Relaxed structures from a DFT study of the reaction Si2H6(g) → SiH3* + SiH3* (dissociative adsorption; SiH3 goes to the N atom and SiH3 to the Al atom) at two top atoms that face each other across a trough (bare Al and bare N) on clean AlN(10-10)

They can include metastable forms, forms that only their symmetry keeps from distorting, and reference structures, such as a clean host or a free molecule. Many lattices were held, and may come from another functional. Learned potentials proposed many of the starting structures, and made any amorphous part.

A slab (48 Al, 22 H, 48 N and 2 Si atoms), relaxed in r2SCAN+rVV10 with the first 48 atoms held:
120
Lattice="12.4152 0 0 0 9.9456 0 0 0 25" pbc="T T F"
H 0 4.48 6
H 3.104 4.48 6
H 6.208 4.48 6
H 9.311 4.48 6
H 0 9.453 6
H 3.104 9.453 6
H 6.208 9.453 6
H 9.311 9.453 6
H 0 2.213 6.542
H 3.104 2.213 6.542
H 6.208 2.213 6.542
H 9.311 2.213 6.542
H 0 7.186 6.542
H 3.104 7.186 6.542
H 6.208 7.186 6.542
H 9.311 7.186 6.542
Al 0 0 7.501
Al 3.104 0 7.501
Al 6.208 0 7.501
Al 9.311 0 7.501
N 0 1.898 7.501
N 3.104 1.898 7.501
N 6.208 1.898 7.501
N 9.311 1.898 7.501
Al 0 4.973 7.501
Al 3.104 4.973 7.501
Al 6.208 4.973 7.501
Al 9.311 4.973 7.501
N 0 6.871 7.501
N 3.104 6.871 7.501
N 6.208 6.871 7.501
N 9.311 6.871 7.501
Al 1.552 2.486 8.397
Al 4.656 2.486 8.397
Al 7.76 2.486 8.397
Al 10.863 2.486 8.397
N 1.552 4.385 8.397
N 4.656 4.385 8.397
N 7.76 4.385 8.397
N 10.863 4.385 8.397
Al 1.552 7.459 8.397
Al 4.656 7.459 8.397
Al 7.76 7.459 8.397
Al 10.863 7.459 8.397
N 1.552 9.357 8.397
N 4.656 9.357 8.397
N 7.76 9.357 8.397
N 10.863 9.357 8.397
N 1.555 1.867 10.188
N 4.656 1.87 10.163
N 7.762 1.865 10.168
N 10.852 1.879 10.19
Al 1.539 4.943 10.176
Al 4.655 4.942 10.175
Al 7.776 4.945 10.175
Al 10.861 4.931 10.196
N 4.651 6.85 10.179
N 10.865 6.845 10.176
N 1.566 6.857 10.183
N 7.748 6.858 10.182
Al 1.555 9.906 10.205
Al 4.66 9.92 10.189
Al 7.761 9.91 10.199
Al 10.861 9.914 10.202
Al 6.215 2.465 11.042
Al 12.41 2.478 11.05
N 3.094 4.337 11.034
N 6.213 4.348 11.014
Al 0.001 7.449 11.045
Al 9.31 7.456 11.046
Al 3.122 2.457 11.052
Al 9.282 2.474 11.09
N 0.004 4.368 11.089
N 9.313 4.364 11.079
Al 3.125 7.467 11.076
Al 6.186 7.466 11.071
N 0.004 9.333 11.094
N 9.311 9.34 11.094
N 3.126 9.36 11.128
N 6.191 9.351 11.105
N 6.178 1.926 12.836
Al 2.975 4.867 12.823
Al 6.349 4.876 12.801
Al 6.225 0.013 12.93
N 12.408 1.839 12.884
N 3.157 1.925 12.931
N 9.274 1.853 12.925
Al 9.314 4.913 12.949
N 0.003 6.826 12.885
N 3.06 6.777 12.855
N 6.23 6.786 12.851
N 9.317 6.822 12.871
Al 12.398 4.921 12.962
Al 3.121 9.94 12.97
Al 9.304 9.907 12.975
Al 12.413 9.891 12.964
Al 1.541 2.566 13.533
Al 10.841 2.579 13.528
Al 1.558 7.575 13.509
Al 7.752 7.55 13.505
Al 10.858 7.563 13.52
N 4.658 4.589 13.631
Al 4.714 2.709 13.676
N 1.526 4.314 13.738
N 7.781 4.345 13.705
N 10.862 4.332 13.727
Al 4.651 6.52 13.732
N 1.578 9.33 13.734
N 7.738 9.302 13.709
N 10.864 9.311 13.737
Al 7.717 2.544 13.787
N 4.681 9.454 13.853
H 4.538 7.174 15.305
H 5.021 2.354 15.418
Si 4.749 8.804 15.375
Si 6.521 2.22 15.989
H 6.049 8.7 16.063
H 3.633 9.043 16.316
H 6.196 0.99 16.775
H 6.39 3.33 16.979
